compound, symmetry, case, method, result
scandium aluminum telluride ScAlTe3, "Pmm2, orthorhombic", 2/2 superlattice, hybrid DFT (HSE06), harmonic average of the effective mass of holes over crystal directions 0.704 m_e
BAl2PSb2, "Imm2, orthorhombic", -, DFT (PBEsol), transverse sound velocity v_t of the polycrystalline aggregate 2.992 km/s; Debye characteristic temperature from elastic data 354.3 K
ordered Ta0.5Nb0.5V2, "F-43m, cubic", -, OFR2, DOS within ~0.4 eV of E_F 1.355 states/eV per atom
cobalt palladium silicide CoPdSi2, "Pmn21, orthorhombic", 2/2 superlattice, DFT (r2SCAN), DOS within ~0.4 eV of E_F 0.295 states/eV per atom
CdHgZn4Se2Te4, "C222, orthorhombic", 2/2 superlattice, HISS, volume 25.6 A^3/atom
Rb2SrCaP2, P-4m2, -, DFT (PBEsol), harmonic average of the effective mass of holes over crystal directions 0.969 m_e; isotropic shear modulus μ (Hill approximation) 9.89 GPa; modulus of elasticity (Hill average) 25.91 GPa; single-crystal elastic constant C11 44.43 GPa; single-crystal elastic constant C12 5.67 GPa; single-crystal elastic constant C13 16.58 GPa
InBAl4P2Sb4, "Pmm2, orthorhombic", 1/1 superlattice, DFT (PBEsol), volume 24.8 A^3/atom
Ti2CuZn3, R-3m, -, DFT (LDA), DOS within ~0.4 eV of E_F 0.894 states/eV per atom; spin polarization around the Fermi energy -5.46 %; maximum local spin moment 0.814 μ_B